compound; system; theory; remark; result
EtCp(ads) + O(ads) → cyclo[C(CHCH₃)CHCHCHCH](ads) + OH(ads) on Ru(0001); -; harmonic transition-state theory on optB88-vdW//rev-vdW-DF2; the same calculation in rev-vdW-DF2 missed its lab check on barriers; "log10 of the forward rate coefficient in s⁻¹ per surface site at 200 °C, for unit coverages of the reactants 0.1; log10 of the forward rate coefficient in s⁻¹ per surface site at 300 °C, for unit coverages of the reactants 2.3; log10 of the forward rate coefficient in s⁻¹ per surface site at 400 °C, for unit coverages of the reactants 3.9; common logarithm of the rate constant of the back reaction in s⁻¹ per site, at 300 °C and unit coverages 3.3"
the reaction SiCH3* → CH3* + Si* on Mo(110); -; harmonic transition-state theory on optB88-vdW//rev-vdW-DF2; the same calculation in rev-vdW-DF2 missed its lab check on barriers; "log10 k_fwd (s⁻¹) at 200 °C -0.4; log10 k_fwd (s⁻¹) at 300 °C 1.8; log10 k_fwd (s⁻¹) at 400 °C 3.3; common logarithm of the rate constant of the back reaction in s⁻¹ per site, at 300 °C and unit coverages 2.7"
scission of surface-bound RhCl(CO) into surface-bound RhCl and CO on Rh(111) predosed with O to 7.9 atoms/nm²; surface cell area 1.01 nm²; harmonic transition-state theory on optB88-vdW//rev-vdW-DF2; "the same calculation in rev-vdW-DF2 missed its lab check on clean surfaces' barriers; the layer rearranges into a higher form than its reference, and a lower one may exist; the barrier may be too high, as the path starts above the reactants' lowest state; the search may have missed a lower arrangement of the layer"; "log10 k_fwd (s⁻¹) at 200 °C 1.9; log10 k_fwd (s⁻¹) at 300 °C 3.8; log10 k_fwd (s⁻¹) at 400 °C 5.1; common logarithm of the rate constant of the back reaction in s⁻¹ per site, at 300 °C and unit coverages 5.6"
decomposition of adsorbed CH₃C(CH)O to adsorbed CH₃CO and adsorbed CH on the W(110) surface; -; harmonic transition-state theory on RPBE//rev-vdW-DF2; -; "log10 k_fwd (s⁻¹) at 200 °C 7.7; log10 k_fwd (s⁻¹) at 300 °C 8.6; log10 k_fwd (s⁻¹) at 400 °C 9.3; common logarithm of the rate constant of the back reaction in s⁻¹ per site, at 300 °C and unit coverages 0.4"
IrO(CH₂CHCH₂)(ads) → Ir(CH₂CHCH₂)(ads) + O(ads) on the Ir(211) surface; -; harmonic transition-state theory on r²SCAN+rVV10//rev-vdW-DF2; "the same calculation in rev-vdW-DF2 missed its lab check on barriers; the barrier may be too low, as DFT didn't follow the whole path"; "log10 k_fwd (s⁻¹) at 200 °C 7.7; log10 k_fwd (s⁻¹) at 300 °C 8.7; log10 k_fwd (s⁻¹) at 400 °C 9.4; common logarithm of the rate constant of the back reaction in s⁻¹ per site, at 300 °C and unit coverages 2.2"
cleavage of hydrogen from surface-bound CHOH, with COH and H both staying adsorbed, on tetragonal MoSi₂(112) terminated by silicon; -; harmonic transition-state theory on RPBE//rev-vdW-DF2; the surface itself rearranges; "log10 k_fwd (s⁻¹) at 200 °C 2.3; log10 k_fwd (s⁻¹) at 300 °C 4.2; log10 k_fwd (s⁻¹) at 400 °C 5.6"